Computed values

We ran r2SCAN on Ca3ScRh8 (R3m, rhombohedral) and found that its average volume of calcium atoms by Bader partitioning is 12.4 Å3, its average volume of scandium atoms by Bader partitioning is 11.6 Å3 and its average volume of rhodium atoms by Bader partitioning is 19.7 Å3.